| crystal | space group | case | theory | strain along the (0001) plane normal [%] |
|---|---|---|---|---|
| GdYP2 | R-3m | -2.4% biaxial strain in the (0001) plane | DFT-PBEsol | 1.922 |
| As2 Ge1 Te4 | R-3m | +0.5% (0001) biaxial strain | r²SCAN+rVV10 | -0.586 |
| Ge1 Li1 Na1 O6 Te1 | R3 | +2% (0001) biaxial strain | DFT-HSE06 | -0.913 |
| ordered Sr0.5Ca0.5O | R-3m | +1% (0001) biaxial strain | DFT-HSE06 | -0.557 |
| Zr4S2Se5Te | P3m1 | -0.5% biaxial strain in the (0001) plane | r²SCAN+D3(BJ) | 0.241 |
| ordered ZrSe1.6Te0.4 | P3m1 | -3% (0001) biaxial strain | r²SCAN+rVV10 | 1.544 |
| VMnCo4Ga2 | R-3m | +3% biaxial strain in the (0001) plane | DFT-r2SCAN | -1.490 |
| Hf3Zr2VN6 | P3m1 | -1% biaxial strain in the (0001) plane | DFT-r2SCAN | 0.504 |